| Compound | Symmetry | Functional | Remark | Result |
|---|---|---|---|---|
| trigonal AlInBP<sub>3</sub> | No. 156 | GGA-PBEsol | - | single-crystal elastic constant C44 38.29 GPa; isotropic Poisson ratio (VRH) 0.283; theoretical Vickers hardness (H<sub>v</sub>, empirical model) 6.695 GPa; polycrystalline longitudinal sound velocity 6.385 km/s; transverse elastic wave velocity in the polycrystal 3.513 km/s; Debye temperature (elastic) 437.5 K |
| tetragonal Bi<sub>2</sub>CuTi<sub>4</sub> | No. 140 | PET-MAD-S 1.6 (machine-learned potential) | - | single-crystal elastic constant C44 38.35 GPa; isotropic Poisson ratio (VRH) 0.305; polycrystalline longitudinal sound velocity 4.130 km/s; transverse elastic wave velocity in the polycrystal 2.185 km/s; Debye temperature (elastic) 269.9 K |
| tetragonal LiKSe | No. 129 | GGA-PBEsol | - | single-crystal elastic constant C44 13.75 GPa; isotropic Poisson ratio (VRH) 0.243; polycrystalline longitudinal sound velocity 4.059 km/s; transverse elastic wave velocity in the polycrystal 2.364 km/s; Debye temperature (elastic) 271.4 K |
| rhombohedral SnNiCuAg | No. 166 | PET-OMat-S (machine-learned potential) | - | single-crystal elastic constant C44 26.60 GPa; isotropic Poisson ratio (VRH) 0.384; polycrystalline longitudinal sound velocity 4.026 km/s; transverse elastic wave velocity in the polycrystal 1.750 km/s; Debye temperature (elastic) 236.8 K |
| tetragonal Al<sub>2</sub>Mo<sub>5</sub>Ti | No. 115 | MACE-MPA-0 (machine-learned potential) | - | single-crystal elastic constant C44 83.88 GPa; isotropic Poisson ratio (VRH) 0.303 |
| tetragonal ordered In<sub>0.5</sub>Ga<sub>0.5</sub>Bi | No. 122 | PET-MAD-S 1.6 (machine-learned potential) | - | single-crystal elastic constant C44 26.65 GPa; isotropic Poisson ratio (VRH) 0.266; polycrystalline longitudinal sound velocity 2.983 km/s; transverse elastic wave velocity in the polycrystal 1.684 km/s; Debye temperature (elastic) 170.3 K |
| rhombohedral Ni<sub>2</sub>MoSi<sub>3</sub> | No. 160 | MACE-MPA-0 (machine-learned potential) | - | single-crystal elastic constant C44 79.64 GPa; isotropic Poisson ratio (VRH) 0.372; polycrystalline longitudinal sound velocity 6.324 km/s; transverse elastic wave velocity in the polycrystal 2.857 km/s; Debye temperature (elastic) 399.1 K |
| hexagonal Sc<sub>4</sub>GeN<sub>3</sub> | No. 194 | PET-OMat-S (machine-learned potential) | - | single-crystal elastic constant C44 101.2 GPa; isotropic Poisson ratio (VRH) 0.204 |
| HfZr3CN3 | P4mm | PET-OMat-S (machine-learned potential) | - | single-crystal elastic constant C44 123.3 GPa; isotropic Poisson ratio (VRH) 0.240; polycrystalline longitudinal sound velocity 7.077 km/s; transverse elastic wave velocity in the polycrystal 4.137 km/s; Debye temperature (elastic) 592.4 K |
| tetragonal Al<sub>2</sub>Te<sub>5</sub> | No. 87 | PET-OMat-S (machine-learned potential) | - | single-crystal elastic constant C44 17.48 GPa; isotropic Poisson ratio (VRH) 0.073; polycrystalline longitudinal sound velocity 2.719 km/s; transverse elastic wave velocity in the polycrystal 1.845 km/s; Debye temperature (elastic) 184.3 K |
| ScIrGa | P-62m | PET-OMat-S (machine-learned potential) | - | single-crystal elastic constant C44 52.26 GPa; isotropic Poisson ratio (VRH) 0.393; polycrystalline longitudinal sound velocity 4.157 km/s; transverse elastic wave velocity in the polycrystal 1.744 km/s; Debye temperature (elastic) 226.9 K |
| tetragonal Ag<sub>8</sub>Rh | No. 139 | MACE-MPA-0 (machine-learned potential) | - | single-crystal elastic constant C44 49.47 GPa; highest Γ-point phonon frequency of the simulation cell 140.5 1/cm; isotropic Poisson ratio (VRH) 0.345; polycrystalline longitudinal sound velocity 3.666 km/s; transverse elastic wave velocity in the polycrystal 1.783 km/s; Debye temperature (elastic) 229.8 K |
| tetragonal germanium ditelluride | No. 122 | MACE-MPA-0 (machine-learned potential) | doubtful: it relaxed to a cell whose proportions differ from the given one's by over 8% | single-crystal elastic constant C44 9.74 GPa; isotropic Poisson ratio (VRH) 0.335; polycrystalline longitudinal sound velocity 2.090 km/s; transverse elastic wave velocity in the polycrystal 1.040 km/s; Debye temperature (elastic) 106.0 K |
| tetragonal ZnCu<sub>2</sub>Sc<sub>2</sub> | No. 127 | MACE-MPA-0 (machine-learned potential) | - | single-crystal elastic constant C44 39.50 GPa; isotropic Poisson ratio (VRH) 0.330; polycrystalline longitudinal sound velocity 4.444 km/s; transverse elastic wave velocity in the polycrystal 2.238 km/s; Debye temperature (elastic) 289.1 K |
| rhombohedral CoFe<sub>2</sub>Mn<sub>2</sub> | No. 166 | MEAM (force field) | - | single-crystal elastic constant C44 38.34 GPa; isotropic Poisson ratio (VRH) 0.366; polycrystalline longitudinal sound velocity 5.434 km/s; transverse elastic wave velocity in the polycrystal 2.499 km/s; Debye temperature (elastic) 367.1 K |
| RuRh2Pt | P4mm | MACE-MPA-0 (machine-learned potential) | - | single-crystal elastic constant C44 169.8 GPa; isotropic Poisson ratio (VRH) 0.288; polycrystalline longitudinal sound velocity 5.701 km/s; transverse elastic wave velocity in the polycrystal 3.110 km/s; Debye temperature (elastic) 424.2 K |